Simulation summary

DFT (LDA) run on Hf3S4Se2 (space group Cm, no. 8) finished: direction-averaged hole mass mh (harmonic mean) = 0.358 m_e
SevenNet-l3i5 (machine-learned potential) run on LiSiTaO5 (space group C2/c, no. 15) finished: highest zone-center phonon frequency of the computed cell = 1008 cm^-1
DFT (LDA) run on VSnSe4 (space group P2/m) finished: density of states N(E) averaged over approximately EF ± 0.2 eV = 0.571 states/eV per atom, spin polarization near the Fermi level = 37.37 %, largest on-site spin moment = 0.929 Bohr magnetons
HSE06+D3(BJ)-ATM run on Sn2AsPCl2 (space group Pm, no. 6), atomically thin sheet, 1 layer thick finished: calculated band gap = 2.42 eV